Calculated properties

Compound & Symmetry & Theory & Result \\
\hline
CsNa2AgCl4 & Cmcm & r²SCAN+rVV10 & abs(CQ) for Na 1.16 MHz; frequency of the uppermost Na NQR line 0.582 MHz; EFG Vzz (Ag) -2.03 ×10²¹ V/m²; Ag-site field-gradient asymmetry parameter 0.48 \\
Hf2ZrInB & P4/mmm & r2SCAN meta-GGA & abs(CQ) for Zr 107 MHz; frequency of the uppermost Zr NQR line 32.0 MHz; EFG Vzz (In) 1.03 ×10²¹ V/m²; In-site field-gradient asymmetry parameter 0.00; abs(CQ) for In 19.3 MHz; frequency of the uppermost In NQR line 3.22 MHz \\
CaMnMo2O8 & I-4m2 & r²SCAN+U & abs(CQ) for Mn 31.7 MHz; frequency of the uppermost Mn NQR line 9.50 MHz \\
Mn3Ga2Al & Cmmm & r2SCAN meta-GGA & abs(CQ) for Al 4.54 MHz; frequency of the uppermost Al NQR line 1.36 MHz \\
GdHPo & P-6m2 & r2SCAN meta-GGA & abs(CQ) for H 0.023 MHz; frequency of the uppermost H NQR line 0.017 MHz; EFG Vzz (Po) 18.3 ×10²¹ V/m²; Po-site field-gradient asymmetry parameter 0.00 \\
LaScNi2Ge2 & P-3m1 & r2SCAN meta-GGA & abs(CQ) for Sc 9.74 MHz; frequency of the uppermost Sc NQR line 2.09 MHz; EFG Vzz (Ni) 3.97 ×10²¹ V/m²; Ni-site field-gradient asymmetry parameter 0.00; abs(CQ) for Ni 15.5 MHz; frequency of the uppermost Ni NQR line 7.77 MHz \\
VMoRh & P4/nmm & r2SCAN meta-GGA & abs(CQ) for Mo 1.41 MHz; frequency of the uppermost Mo NQR line 0.422 MHz; EFG Vzz (Rh) -8.89 ×10²¹ V/m²; Rh-site field-gradient asymmetry parameter 0.00 \\
LaCr2CmO6 & Pmc21 & r²SCAN+U & abs(CQ) for Cr 0.711 MHz; frequency of the uppermost Cr NQR line 0.360 MHz \\
Sr2Mg2Ni15 & R-3m & r2SCAN meta-GGA & abs(CQ) for Mg 10.9 MHz; frequency of the uppermost Mg NQR line 3.28 MHz \\
CaPdGa2Si & Cmcm & r2SCAN meta-GGA & abs(CQ) for Pd 94.5 MHz; frequency of the uppermost Pd NQR line 28.0 MHz; EFG Vzz (Ga) 2.11 ×10²¹ V/m²; Ga-site field-gradient asymmetry parameter 0.29; abs(CQ) for Ga 8.74 MHz; frequency of the uppermost Ga NQR line 4.43 MHz \\
K2NpZr2S6 & C2/m & r²SCAN+rVV10 & abs(CQ) for Zr 4.48 MHz; frequency of the uppermost Zr NQR line 1.32 MHz \\
Ta2NbSe2S4 & Cm & r²SCAN+rVV10 & abs(CQ) for Nb 56.8 MHz; frequency of the uppermost Nb NQR line 9.46 MHz; EFG Vzz (Se) -7.15 ×10²¹ V/m²; Se-site field-gradient asymmetry parameter 0.05 \\